With r2SCAN+rVV10, we obtain for wurtzite AlN with 12.5% In and 12.5% Y on the cation sublattice (fully relaxed, single Al36In6Y6N48 SQS, single domain) (remark: not checked against measurements) an elastic constant C11 of 312 GPa, an elastic constant C12 of 134 GPa, an elastic constant C13 of 116 GPa, an elastic constant C33 of 292 GPa and an elastic constant C44 of 90 GPa.

With r²SCAN, we obtain for wurtzite AlN with Mg on 2.08% of the cation sites and O on 2.08% of the anion sites (stress-free, one quasi-random Al47MgN47O cell, single domain) (remark: not checked against measurements) an elastic constant C11 of 400 GPa, an elastic constant C12 of 137 GPa, an elastic constant C13 of 105 GPa, an elastic constant C33 of 374 GPa and an elastic constant C44 of 121 GPa.

With PBEsol, we obtain for wurtzite AlN with 12.5% Mg and 4.17% Mo on the cation sublattice (fully relaxed, single Al40Mg6Mo2N48 SQS, single domain) (remark: not checked against measurements) an elastic constant C11 of 329 GPa, an elastic constant C12 of 131 GPa, an elastic constant C13 of 108 GPa, an elastic constant C33 of 267 GPa and an elastic constant C44 of 98 GPa.

With HSE06, we obtain for polar orthorhombic (Pca21) ZrO2 with Gd on 6.25% of the cation sites and F on 3.12% of the anion sites (stress-free, one quasi-random Zr30Gd2O62F2 cell, single domain, axis 1 the long one and 3 along the polarization as counted from fluorite) (remark: not checked against measurements) an elastic constant C11 of 328 GPa, an elastic constant C22 of 389 GPa, an elastic constant C33 of 387 GPa, an elastic constant C23 of 130 GPa, an elastic constant C13 of 98 GPa and an elastic constant C12 of 129 GPa.

Calculations on w-Al0.75Sc0.25N:La with La at 8.33% of cation sites ((0001) film, -1% biaxial strain, one Al32Sc12La4N48 SQS, single-domain) with LDA (remark: not checked against measurements) yield an elastic constant C11 of 273 GPa, an elastic constant C12 of 154 GPa, an elastic constant C13 of 124 GPa, an elastic constant C33 of 236 GPa and an elastic constant C44 of 74 GPa.

With r2SCAN+rVV10, we obtain for w-Al0.75Sc0.25N:Y with Y at 8.33% of cation sites (fully relaxed, single Al32Sc12Y4N48 SQS, single domain) (remark: not checked against measurements) an elastic constant C11 of 292 GPa, an elastic constant C12 of 150 GPa, an elastic constant C13 of 129 GPa, an elastic constant C33 of 224 GPa and an elastic constant C44 of 96 GPa.

Calculations on w-AlN:Er with Er at 8.33% of cation sites (fully relaxed, single Al44Er4N48 SQS, single domain) with r2SCAN+rVV10 (remark: not checked against measurements) yield an elastic constant C11 of 362 GPa, an elastic constant C12 of 142 GPa, an elastic constant C13 of 116 GPa, an elastic constant C33 of 330 GPa and an elastic constant C44 of 110 GPa.

Calculations on Sr-substituted polar orthorhombic Hf0.25Zr0.75O2 with Sr on 3.12% of cation sites and 1.56% of the O sites vacant to compensate it (fully relaxed, one Zr24Hf7SrO63 special quasirandom structure (SQS), single-domain, x_1 along the long axis and x_3 along P, with P referenced to fluorite) with r²SCAN (remark: not checked against measurements) yield an elastic constant C11 of 345 GPa, an elastic constant C22 of 368 GPa, an elastic constant C33 of 369 GPa, an elastic constant C23 of 121 GPa, an elastic constant C13 of 103 GPa and an elastic constant C12 of 132 GPa.

Calculations on w-GaN:Sc with Sc at 45.8% of cation sites (fully relaxed, single Ga26Sc22N48 SQS, single domain) with r²SCAN (remark: not checked against measurements) yield an elastic constant C11 of 269 GPa, an elastic constant C12 of 140 GPa, an elastic constant C13 of 126 GPa, an elastic constant C33 of 186 GPa and an elastic constant C44 of 77 GPa.

With HSE06, we obtain for wurtzite Al0.75Sc0.25N with Hf on 12.5% of the cation sites and compensating vacancies on 4.17% of the cation sites (stress-free, one quasi-random Al28Sc12Hf6N48 cell, single domain) (remark: not checked against measurements) an elastic constant C11 of 287 GPa, an elastic constant C12 of 158 GPa, an elastic constant C13 of 126 GPa, an elastic constant C33 of 190 GPa and an elastic constant C44 of 114 GPa.

Calculations on wurtzite GaN with 16.7% Mg and 16.7% Si on the cation sublattice ((0001) film, +2% biaxial strain, one Ga32Mg8Si8N48 SQS, single-domain) with r2SCAN+rVV10 (remark: not checked against measurements) yield an elastic constant C11 of 308 GPa, an elastic constant C12 of 101 GPa, an elastic constant C13 of 93 GPa, an elastic constant C33 of 319 GPa and an elastic constant C44 of 99 GPa.

With r2SCAN+rVV10, we obtain for polar orthorhombic (Pca21) ZrO2 with Al on 6.25% of the cation sites and W on 3.12% of the cation sites (stress-free, one quasi-random Zr29Al2WO64 cell, single domain, axis 1 the long one and 3 along the polarization as counted from fluorite) (remark: not checked against measurements) an elastic constant C11 of 293 GPa, an elastic constant C22 of 365 GPa, an elastic constant C33 of 371 GPa, an elastic constant C23 of 121 GPa, an elastic constant C13 of 85 GPa and an elastic constant C12 of 112 GPa.

Calculations on Ti-doped polar orthorhombic HfO2 (Pca2₁) with Ti on 3.12% of cation sites (fully relaxed, one Hf31TiO64 special quasirandom structure (SQS), single-domain, x_1 along the long axis and x_3 along P, with P referenced to fluorite) with r2SCAN+rVV10 (remark: not checked against measurements) yield an elastic constant C11 of 397 GPa, an elastic constant C22 of 415 GPa, an elastic constant C33 of 405 GPa, an elastic constant C23 of 132 GPa, an elastic constant C13 of 113 GPa and an elastic constant C12 of 151 GPa.

With PBEsol, we obtain for wurtzite AlN with 12.5% Li and 25% Hf on the cation sublattice (fully relaxed, single Al30Hf12Li6N48 SQS, single domain) (remark: not checked against measurements) an elastic constant C11 of 264 GPa, an elastic constant C12 of 131 GPa, an elastic constant C13 of 121 GPa, an elastic constant C33 of 137 GPa and an elastic constant C44 of 100 GPa.

With r²SCAN, we obtain for w-AlN with 6.25% Hf and 2.08% compensating vacancies on the cation sublattice ((0001) film, +2% biaxial strain, one Al44Hf3N48 SQS, single-domain) (remark: not checked against measurements) an elastic constant C11 of 337 GPa, an elastic constant C12 of 111 GPa, an elastic constant C13 of 105 GPa, an elastic constant C33 of 269 GPa and an elastic constant C44 of 120 GPa.

Calculations on polar orthorhombic (Pca21) Hf0.5Zr0.5O2 ((001) film at -1% biaxial strain, one quasi-random Hf16Zr16O64 cell, single domain, axis 1 the long one and 3 along the polarization as counted from fluorite) with r2SCAN+rVV10 (remark: not checked against measurements) yield an elastic constant C11 of 436 GPa, an elastic constant C22 of 411 GPa, an elastic constant C33 of 408 GPa, an elastic constant C23 of 141 GPa, an elastic constant C13 of 131 GPa and an elastic constant C12 of 181 GPa.